Simulation summary

RPBE//r²SCAN+rVV10 predicts that the ligand transfer F* + CH3OH → OCH3* + HF, which hands OCH3 to a top Li atom (originally bonded to 5 F) on LiF surface with (100) orientation (1.18 nm^2 surface supercell) (remark: r2SCAN+rVV10 missed its lab check on barriers; a higher saddle may lie on the way; a lower path may exist; the saddle may be that of another motion) has an intrinsic activation energy (relative to the adsorbed reactant) of 1.60 eV, a relative energy of the transition state, with the separated reactants as zero of 1.58 eV and a reverse reaction barrier with the products still adsorbed of 0.45 eV.

HSE06-D3(BJ)//r²SCAN+rVV10 with a ωB97M-V cluster correction gives the reaction O-GeCl3* + NH3 → O-GeCl2(NH2)* + HCl (co-reactant's ligand exchange; following O-H* + GeCl4 → O-GeCl3* + HCl; the grafted Ge is bonded to one O of the surface) on (101) face of α-cristobalite (SiO2) bearing 4.9 single silanols (≡Si–OH) per square nanometre (slab area 1.63 nm² per cell) (remark: r2SCAN+rVV10 missed its lab check on barriers) an Ea (from the adsorbed state) of 0.92 eV, an energy of the activated complex with the isolated reactants taken as zero of 0.11 eV, an E(TS) − E(adsorbed products) of 0.33 eV and an overall activation energy (maximum energy increase from any state to any later state, including desorption) of 1.01 eV.